DFT results

- NbZrV<sub>2</sub>Se<sub>8</sub> (P2/m, no. 10), external pressure of 1 GPa: rev-vdW-DF2 net spin moment 0.14 μ_B/atom
- VHf<sub>2</sub>SSe<sub>5</sub> (Cm, no. 8): HSE06+D3(BJ) net spin moment 0.16 μ_B/atom
- La<sub>4</sub>Ni<sub>3</sub>PtO<sub>10</sub> (P-1, no. 2), ε<sub>biax</sub> = -1% in the (001) plane: HSE06 hybrid DFT net spin moment 0.22 μ_B/atom
- CoRuAgCu (Pmm2, no. 25): DFT (PBEsol) net spin moment 0.50 μ_B/atom
- CoNi (Pm-3m, no. 221): SCAN net spin moment 1.30 μ_B/atom; vs expt.: CoNi (Fm-3m): saturation moment per atom = 1.2 μB (extrapolated to 0 K and infinite field, magnetic induction)
- tetrataenite (NiFe), [001]–[100] shear strain: +3.38%: PBEsol+SOC net spin moment 1.57 μ_B/atom; vs expt.: unstrained Fe0.5Ni0.5 (alloy, Fm-3m): saturation moment per atom = 1.56 μB (single crystal, 300 K, disordered, volume magnetization)
- Ni3Sn-type Ni<sub>3</sub>In, external pressure of 16 GPa: DFT (PBEsol) net spin moment 0.10 μ_B/atom
- MnPd4Au (P-1): r2SCAN meta-GGA net spin moment 0.00 μ_B/atom
- Mn<sub>3</sub>Co<sub>5</sub>Pt<sub>2</sub> (P3m1, no. 156): r2SCAN meta-GGA (remark: doubtful) net spin moment 2.02 μ_B/atom
- Y2CoPt3Si4 (P-4m2): v2-sregTM net spin moment 0.09 μ_B/atom
- TaNbVO6 (Cm), spins parallel: r2SCAN meta-GGA net spin moment 0.33 μ_B/atom
- Sr<sub>2</sub>FeNbO<sub>6</sub> (Fm-3m, no. 225): DFT (PBEsol) net spin moment 0.42 μ_B/atom
- NiCo2Al3 (I4/mmm): r2SCAN meta-GGA net spin moment 0.24 μ_B/atom
- Mn<sub>5</sub>Ir (Cmmm, no. 65): r2SCAN meta-GGA net spin moment 0.00 μ_B/atom
- Fe<sub>2</sub>Pd<sub>9</sub>Bi (I4/mmm, no. 139), external pressure of 7.5 GPa: DFT (PBEsol) (remark: not the ground state) net spin moment 0.73 μ_B/atom
- Na<sub>3</sub>Mn<sub>2</sub>BiO<sub>6</sub> (C2/m, no. 12), external pressure of 10 GPa: r2SCAN+rVV10 net spin moment 0.00 μ_B/atom